First-principles data

When the reaction O-AlEt2* + OH → O-AlEt(OH)* + Et (ligand's substitution by a radical; following O-H* + AlEt3 → O-AlEt2* + C2H6; the grafted Al is bonded to one O and one OH of the surface) on α-cristobalite SiO2(101) with 4.9 single silanols per nm² (1.63 nm² cell) is calculated with r2SCAN+rVV10 (remark: not checked against measurements), the transition-state energy (relative to the separated reactants) is -2.73 eV, the reverse barrier (from the adsorbed products) is 0.15 eV and the overall barrier (largest rise from any state to a later one, desorption included) is 0.32 eV. When the reaction Al-O + HCl → Al-Cl + H-O of one molecule with one Al-O bond in amorphous Al2SiO5 (at one 1.92 Å bond picked for a low transition state, with the attacked Al bonded to 5 O, and the leaving O to 3 Al at angles of 124° and 127° to the bond) is calculated with PBE0-D3(BJ) on r2SCAN+rVV10 geometries (remark: barely checked against measurements; a learned potential made the glass; probably about 0.2 eV too low, to judge by coupled cluster on molecules; the search is unsure in glasses with a metal), the transition-state energy (relative to the free gas and the empty glass) is -0.27 eV and the activation barrier (from the molecule's lowest state beside the bond) is 0.34 eV. When the reaction Si-O + CH3OH → Si-OCH3 + H-O of one molecule with one Si-O bond in P-doped silica glass (PSG, atomic P/Si = 1/8, Si₃₂P₄O₇₄ supercell) (cleavage of one 1.63 Å bond chosen for a low-lying transition state, between an attacked Si bonded to 4 O and a leaving O bonded to 1 P and 1 Si with a bond angle of 155°) is calculated with r2SCAN+rVV10 (remark: barely checked against measurements; the glass is a bond-switching model; probably about 0.2 eV too low, to judge by coupled cluster on molecules), the transition-state energy (relative to the free gas and the empty glass) is 0.19 eV and the activation barrier (from the molecule's lowest state beside the bond) is 0.74 eV. When the reaction N-H* + Mn(EtCp)2 → N-Mn(EtCp)* + EtCpH (first ligand exchange) on β-Si3N4(0001) with 6.0 NH2 and 6.0 NH per nm² (1.50 nm² cell) is calculated with RPBE//r2SCAN+rVV10 (remark: r2SCAN+rVV10 missed its lab check on barriers; a higher saddle may lie on the way; a spin crossing wasn't calculated; the gas's spin state is unsure), the transition-state energy (relative to the separated reactants) is 1.88 eV.